- monoclinic ordered WSe₀.₂₅Te₁.₇₅ (Pm, monoclinic): rev-vdW-DF2 (remark: doubtful) electron effective mass 0.46 m_e
- MgGa2GeN4 (Pmm2): r2SCAN electron effective mass 0.20 m_e